Calculations on MnU2N2 (I4/mmm) with r²SCAN yield a net magnetic moment μ of 0.43 μ_B/atom. With r²SCAN with spin-orbit coupling, we obtain for SrCaSn2N4 (R-3m) a r2SCAN spin splitting at the valence band maximum of 0.000 meV, a r2SCAN Rashba coefficient αR at the valence band maximum of 0.00 eV Å, a r²SCAN spin-splitting energy ΔE at the CBM of 0.000 meV, a r²SCAN conduction-band-edge Rashba constant of 0.00 eV Å and a ΔE_valley (VBM, r2SCAN) of 0.000 meV.